Computed values

| formula | space group | theory | mean atomic volume [A^3/atom] |
|---|---|---|---|
| SrTi3Ag5 | P21/m | r²SCAN | 19 |
| HfV₂O₅ | P2₁/c | r²SCAN+U | 11 |
| Sr₂Sc₂Te₅ | Pnma | r²SCAN | 33 |
| SrNiAg | P21/m | r²SCAN | 25 |